## GaAlPSb in P3m1
DFT-LDA results
heat of formation: -0.20 eV/atom

## trigonal HgCdTe2 in #156, 4 GPa
GGA-PBEsol results
remark: doubtful: the gap is so narrow that the bands may be crossed or inverted
calculated band gap: 0.11 eV